Calculated properties

Calculations on Sr4AsP2 in I-42d with r2SCAN+rVV10 yield a mean Bader charge (Sr) of 1.39 e, a mean Bader charge (As) of -1.80 e and a mean Bader charge (P) of -1.87 e.
With r2SCAN, we obtain for Rb<sub>3</sub>KHg<sub>2</sub>F<sub>9</sub> in P-3m1 a mean Bader charge (Rb) of 0.92 e, a mean Bader charge (K) of 0.88 e, a mean Bader charge (Hg) of 1.44 e and a mean Bader charge (F) of -0.73 e.
With r2SCAN, we obtain for HoRh<sub>6</sub>Ge<sub>4</sub> in P-6m2 a mean Bader charge (Ho) of 1.73 e, a mean Bader charge (Rh) of -0.47 e and a mean Bader charge (Ge) of 0.28 e.
Calculations on Y<sub>2</sub>Pd<sub>3</sub>Cu<sub>2</sub> in C2/m with r2SCAN yield a mean Bader charge (Y) of 1.75 e, a mean Bader charge (Pd) of -0.93 e and a mean Bader charge (Cu) of -0.36 e.
With r2SCAN+rVV10, we obtain for orthorhombic NbAgRb2Se4 in Fddd a mean Bader charge (Rb) of 0.82 e, a mean Bader charge (Ag) of 0.21 e, a mean Bader charge (Nb) of 1.65 e and a mean Bader charge (Se) of -0.88 e.
With r2SCAN, we obtain for TiAgZn<sub>2</sub> in P4/mmm a mean Bader charge (Ti) of 1.01 e, a mean Bader charge (Ag) of -0.26 e and a mean Bader charge (Zn) of -0.38 e.
Calculations on AcGa<sub>2</sub>BO<sub>6</sub> in C2/c with r2SCAN yield a mean Bader charge (Ga) of 1.95 e, a mean Bader charge (Ac) of 2.37 e, a mean Bader charge (B) of 2.45 e and a mean Bader charge (O) of -1.45 e.
Calculations on K<sub>2</sub>CeMnO<sub>4</sub> in P2/m with r2SCAN+U yield a mean Bader charge (K) of 0.81 e, a mean Bader charge (Ce) of 2.28 e, a mean Bader charge (Mn) of 1.49 e and a mean Bader charge (O) of -1.35 e.